Calculations on NiCo3Ti4Si4 (Pm, no. 6) with OFR2 (remark: doubtful: it includes the strain energy of another functional's geometry) yield a mixing enthalpy with respect to Pnma TiCoSi and Pnma TiNiSi of 6.028 meV per atom. Calculations on NiCoTi2Si2 (Pmc21, no. 26) with OFR2 (remark: doubtful: it includes the strain energy of another functional's geometry) yield a mixing enthalpy with respect to Pnma TiCoSi and Pnma TiNiSi of 9.139 meV per atom.